Compound & System & Method & Remark & Initial-state contribution to the O 1s binding energy shift from the average over O atoms in the defect-free film [eV] & Change in the atom's initial-state O 1s binding energy on introducing the defect [eV] \\
\hline
glassy InGaZnO$_4$ & O atom (bonded to 4 Zn; 2.00 Å from the defect) at interstitial H (charge +1; as a hydroxyl; nearest metals Zn at 2.3 Å, In at 2.5 Å, Zn at 2.6 Å, Ga at 2.6 Å and Zn at 2.8 Å) & DFT-r2SCAN & not checked against measurements; a learned potential made the glass; without the cell's charged background, about 0.2 eV higher per unit of positive charge; with the core hole its sign may differ & 0.25 & 0.14 \\